{"formula": "amorphous InGaZnO4 of low density (5.24 g/cm³)", "case": "O atom (neighbours Ga at 1.85 Å (which has 4 O), Zn at 1.91 Å (3 O), Zn at 2.06 Å (4 O), Zn at 2.08 Å (3 O); 3.04 Å from the defect) at an O vacancy (charge 0; the missing O was bonded to 1 Ga and 3 Zn; nearest metals Ga at 1.6 Å, Zn at 1.7 Å, Zn at 2.5 Å, Zn at 2.6 Å and Zn at 3.7 Å), 1 eV broadening, energy scale calibrated to ZnO's measured peak", "xc": "r²SCAN with a full core hole", "remark": "such values missed their lab check; a learned potential made the glass", "onset of the O K-edge absorption (where the cross-section reaches 0.25 Mb) [eV]": 532.39, "centroid of the O K-edge absorption (over 528 to 548 eV) [eV]": 538.65, "peak energy of the O K-edge absorption (1st of 4 peaks) [eV]": 533.5, "peak energy of the O K-edge absorption (2nd of 4 peaks) [eV]": 535.6, "peak energy of the O K-edge absorption (3rd of 4 peaks) [eV]": 537.3, "peak energy of the O K-edge absorption (4th of 4 peaks) [eV]": 544.0}